Computed values

(110) chalcopyrite MgSiN2 surface [I-42d, tetragonal]
functional: r2SCAN
γ_surf: 2.3 J/m^2

Sc3N2 [R-3m], (0001) surface
functional: r2SCAN
γ_surf: 1.3 J/m^2

(10-1) Mg7Zn16BeS24 surface [Pm, monoclinic]
functional: r2SCAN
γ_surf: 0.5 J/m^2

(010) orthorhombic CaZrO3 surface [Pnma, orthorhombic]
functional: r2SCAN+U
γ_surf: 1.4 J/m^2

(201) NiSc4O8 surface [Cmmm, orthorhombic], ISPIN = 1
functional: r2SCAN+U+rVV10
remark: perhaps lowered by a distortion
γ_surf: 0.9 J/m^2

KAlSi3O8 [P-1], (001) surface
functional: r2SCAN
γ_surf: 1.2 J/m^2

(001) YSc2Mg2 surface [Cmcm, orthorhombic]
functional: PBEsol
remark: perhaps lowered by a distortion
γ_surf: 1.1 J/m^2

monoclinic MoO2 [P21/c], (11-1) surface
functional: r2SCAN
γ_surf: 1.7 J/m^2

(103) Ni3Pt4Al surface [I4/mmm, tetragonal]
functional: r2SCAN
γ_surf: 2.1 J/m^2

Sc3TiN4 [Cmmm], (010) surface
functional: r2SCAN
γ_surf: 1.4 J/m^2

(10-10) Zr6CO2 surface [P-31m, trigonal]
functional: r2SCAN
γ_surf: 1.7 J/m^2

(001) Ti6Ge5 surface [Ibam, orthorhombic]
functional: PBEsol
γ_surf: 1.9 J/m^2